First-principles data

* α-cristobalite SiO₂(101) with 4.9 NH₂ per nm², etch step (*O)3SiF + H2O(g) → (*O)2SiF(OH) + *OH (H2O breaking the Si-O back bond), in-plane cell area of 1.63 nm²: HSE06-D3(BJ)//r2SCAN+rVV10 (remark: r2SCAN+rVV10 missed its lab check on barriers; the surface is metastable, as it has a lower form) E(TS) − E(adsorbed reactants) 1.49 eV, energy of the transition state with respect to the infinitely separated reactants 0.99 eV, energy barrier for the reverse reaction 1.11 eV
* (001)-oriented polar orthorhombic Hf₀.₅Zr₀.₅O₂ (space group Pca2_1) between short-circuited (110)-oriented molybdenum electrodes, 8-cation-layer film, cation-ordered, strained bcc Mo electrodes matching the film, abrupt single domain, cubic fluorite taken as zero polarization, Al in place of Mo in the top electrode's first plane, the top interface at the head of P: RPBE on r2SCAN+rVV10 geometries (remark: not checked against measurements) out-of-plane electric field in the film (negative when opposite to the polarization) -4.6 MV/cm
* amorphous Ga-Zn oxide (Ga:Zn = 1:5), Zn atom (bonded to 4 O; 3.69 Å from the defect) at an O vacancy (charge 0; the missing O was bonded to 1 Ga and 3 Zn; nearest metals Ga at 1.4 Å, Zn at 1.7 Å, Zn at 2.0 Å, Zn at 2.3 Å and Zn at 3.4 Å): HSE06 on r2SCAN geometries (remark: such values missed their lab check; a learned potential made the glass) nuclear quadrupole coupling constant C_Q of ⁶⁷Zn 22.1 MHz
* hydroxylated α-Al₂O₃(0001) surface with 15.3 bridging OH groups per nm², B atom (in BCl; bonded to Cl, and to 3 O of the surface) of the adsorbed product of the step O-H* + O-BCl2* → (O)2BCl* + HCl (earlier: BCl3 binds at O-H and loses Cl as HCl), areal coverage of 0.73 per square nanometer: PBEsol ΔSCF on r2SCAN+rVV10 geometries (remark: not checked against measurements; the product may have lower forms) XPS chemical shift of B 1s vs. B bonded to 3 Cl in BCl₃(g) -3.34 eV
* dissociation of adsorbed Rh(cod)(Cp) into adsorbed Rh(cyclo[CCHCHCHCH])(cod) and adsorbed H on Rh(100), cod: 1,5-cyclooctadiene: rev-vdW-DF2 (remark: this method missed its lab check) activation energy (Ea) relative to the adsorbed reactant state 0.73 eV, energy of the activated complex relative to the reactant in the gas phase -1.25 eV
* TiCl₄ on Si-terminated C54 TiSi₂(111) with 5.9 preadsorbed I atoms per nm², A = 1.36 nm²: rev-vdW-DF2 (remark: the layer has a lower arrangement that the search missed) sum of net atomic Bader charges over the adsorbate -0.10 e, work function shift upon adsorption 0.09 eV, highest adsorbate normal-mode frequency (harmonic approximation) 483 cm-1
* W adatom on WSi₂(112) (C11b, Si termination), surface reconstructed within the as-cleaved cell, lowest-energy structure found: RPBE + transition-state theory with r2SCAN vibrations (remark: the same calculation in r2SCAN missed its lab check on pure metals' adatoms; its lowest form is W on Si's site plus Si adatom; a lower path may exist; may depend on the cell's size; uses lower magnetic states in which it wasn't relaxed; this form of the face wouldn't be stable in equilibrium) log₁₀(D⊥ / cm² s⁻¹) of the defect at 300 °C, perpendicular to [111̄] -12.8
* Zn2SnO4 (P4122), Ga on Sn's site, in the growth that favours it most, with chemical potentials relative to the elements of -3.76 eV for Ga and -3.41 eV for Sn: r2SCAN with HSE06 band edges (remark: not checked against measurements) ΔEf(q = +1) with the Fermi energy at the VBM 1.29 eV, ΔEf(q = 0) with the Fermi energy at the VBM 1.66 eV, ΔEf(q = -1) with the Fermi energy at the VBM 2.86 eV, formation energy (EF = Eg/2) 1.22 eV
* TaI₅ on N(CH₃)₂-covered, Si-terminated TaSi₂(101̄2) (N(CH₃)₂ coverage 3.9 nm⁻²), A = 1.53 nm²: optB88-vdW//rev-vdW-DF2 (remark: the same calculation in rev-vdW-DF2 missed its lab check on clean surfaces; an adsorbed state may be short-lived; it may split as it lands) Ead (negative = bound) -1.11 eV
* amorphous In-Zn mixed oxide with a molar In-to-Zn ratio of 1:1, Zn atom (bonded to 4 O; 3.30 Å from the defect) at interstitial H (charge -1; as H on metal; nearest metals Zn at 1.6 Å, In at 1.9 Å, Zn at 2.2 Å, In at 3.2 Å and In at 3.2 Å): r2SCAN meta-GGA (remark: not checked against measurements; a learned potential made the glass; usually not the lowest form at this charge; without the cell's charged background, about 0.2 eV higher per unit of positive charge; with the core hole its sign may differ) initial-state Zn 1s core-level binding energy shift relative to the Zn average in the defect-free film -0.01 eV, initial-state Zn 1s core-level binding energy shift relative to the same atom in the defect-free structure -0.13 eV
* bare Mo(110), C atom (bonded to H, O and 2 C; one of 4 alike) of intact adsorbed Ti(OiPr)4, coverage 0.65 per nm²: RPBE ΔSCF on r2SCAN+rVV10 geometries (remark: its lab check passed, but had no case like this) EB(C 1s) (EF = 0, calibrated to one experimental line) 286.64 eV
* coherently strained Al₀.₂₅Ga₀.₇₅N on GaN(0001), Ga atom (bonded to 3 N at 1.95 to 2.00 Å; 1.9 Å from the defect's centre; 0.9 Å into the GaN from the interface at the Ga face (0001) of GaN) at an N vacancy (charge 0; spin moment 1 μB; 1.6 Å into the GaN from the interface at the Ga face (0001) of GaN) in a stack: HSE06 hybrid DFT (remark: one small model of the interface; the alloy is an ordered stand-in) ground-state IAO charge of Ga 0.62 e
* aqueous cleavage of the Si-Sb bond of SiH2(OH)-SbH2 (a cluster model of antimony-doped silicon) by water (helped by NH3), 3 additional explicit water molecules, 1 M etchant, associative mechanism: ωB97M-V/C-PCM//B3LYP-D4 (remark: this method missed its lab check; the change with temperature is unreliable) lg(k/s⁻¹) per bond from Eyring theory at 80 °C and c(etchant) = 1 mol/L 3.9
* H interstitial in amorphous In-Ti-O (In:Ti = 5:1), average over sites: HSE06 (relaxed in HSE06) (remark: a learned potential made the glass; not checked against measurements; leaves out levels buried in the valence band, so may be too shallow; some of its traps are shallow in r2SCAN, and may ionise in a larger cell) filled Kohn–Sham defect state relative to the conduction-band bottom, charge -1, hydroxyl neighbouring two trapped electrons -1.12 eV
* GaF₃(011̄2) with a single extra GaF₃ formula unit, reaction Ga* + 3 F* + 2 Zn(C2H5)2(g) → GaF(C2H5)2(g) + 2 ZnF(C2H5)(g) at the added Ga atom (originally bonded to 6 F), cell area 2.01 nm²: r2SCAN+rVV10 (remark: this method missed its lab check on which materials etch) energy change of the overall reaction per etched atom 2.12 eV
* SiO2 on Si(001) (model 3), Si atom (bonded to 1 H at 1.49 Å and 3 Si at 2.31 to 2.33 Å; bonded to the added H; 2.1 Å into the Si from the interface) at a Si vacancy with added H (charge 0; spin moment 1 μB; 3.0 Å into the Si from the interface) in a stack: PBEsol ΔSCF on HSE06 geometries (remark: atoms' shifts narrowly missed their lab check; one small model of the interface; the mean of any spin-split line; atoms move off their sites; the frozen core made Si's shifts 12% too large in test molecules) Si 2p BE shift vs. the same atom without the defect -0.06 eV